NaCuSe [P4/nmm] was studied in r²SCAN, where its m$_h$* (ab plane) equals 0.55 m_0 and its m$_h$* along c equals 2.8 m_0.